Calculated properties

Within hybrid DFT (HSE06), a boron-vacancy complex in C (Fd-3m) (charge 0, spin 1/2, about Cs symmetry, nucleus: C with 4 C at 1.54 to 1.56 Å, 2.44 Å from the atom with the most spin, mean of 2 alike, the higher in isotropic coupling's size of 2 such) (remark: may be spin-contaminated) is found to have a principal ¹³C hyperfine value (smallest in size) of 20.7 MHz, a principal ¹³C hyperfine value (middle in size) of 21.0 MHz, a principal ¹³C hyperfine value (largest in size) of 32.4 MHz and a core-polarization part of the isotropic ¹³C hyperfine coupling of -3.69 MHz.